Simulation summary

| Formula | Symmetry | Case | Method | Defect formation energy [eV] |
|---|---|---|---|---|
| ZrNi6Al | P4/mmm, No. 123 | neutral Ni-site vacancy (V_Ni) (next to 4 Al and 8 Ni), vs. pure elements, 32 atoms/cell | MACE-MPA-0 (machine-learned potential) | 1.63 |